Within HSEsol, ordered Cd0.5Hg0.5S0.125Se0.125Te0.75 (space group Pmm2, no. 25) (remark: doubtful: it includes the strain energy of another functional's geometry) is found to have an enthalpy of mixing ΔH_mix from the Pmm2 end members Cd8SSeTe6 and Hg8SSeTe6 of 4.921 meV per atom.